GW (G0W0 from PBE) predicts that 1T-SnSe2 in P-3m1 (+1.5% uniaxial strain along [11-20]) has a theoretical minimum direct band gap of 1.143 eV. When unstrained SnSe2 (CdI2 type, P-3m1) is measured, the smallest direct gap is 1.62 eV (single crystal, 300 K, forbidden direct transitions, optical absorption edge).

LDA gives potassium hexabromoselenate(IV) (K2SeBr6) in Fm-3m (-1% [110] uniaxial strain) (remark: doubtful) an electron band mass of 0.26 mₑ.